DFT results

| formula | space group | case | theory | remark | result |
|---|---|---|---|---|---|
| homogeneous gas-phase protolytic reaction between Ga(CH3)2F and HF producing Ga(CH3)F2 and CH4 | - | - | ωB97X-D3(BJ) | - | distance between the newly bonded Ga and F atoms in the first product 1.75 Å; MBO of the newly formed Ga–F bond in product 1 0.99; charge on Ga in the first product from Hirshfeld population analysis 0.69 e; r(H–C) for the bond formed in the second product 1.10 Å; Mayer's bond order for the new hydrogen-carbon bond in the second-listed product 1.00 |
| zinc-blende AlAs | F-43m | Be on Al's site next to Te on As's site, in its lowest form at each charge | r2SCAN | not checked against measurements | lowest eigenvalue of the elastic dipole tensor in charge state 0 (positive for lattice expansion) -0.2 eV; middle principal value of the elastic dipole tensor Pij at q = 0 (positive = expands the crystal) -0.2 eV; largest eigenvalue of the defect force-dipole tensor at charge 0 (positive when the defect expands the lattice) 0.4 eV |
| α-Ga2O3 (R-3c) with W at 6.25% of the Ga positions and a dopant density of 2.6 × 10²¹ /cm³ | - | periodic array of neutral dopants, at the undoped r2SCAN lattice, no spin-orbit coupling | HSE06 on r2SCAN geometries | not checked against measurements | magnetic moment per dopant atom 3 μ_B; local magnetic moment of W 2.32 μ_B; magnetic moment μNN on the neighbors of W 0.10 μ_B |
| antimonselite (antimony selenide) | - | titanium-on-antimony substitution, on the 4c site with 5 Se neighbours at a mean 2.84 Å, with the pure elements as reservoirs | rev-vdW-DF2 with HSE06 band edges | a lower state may be missing; not checked against measurements | midgap formation energy -1.95 eV; ground-state defect charge for EF − EV = Eg/2 1 e |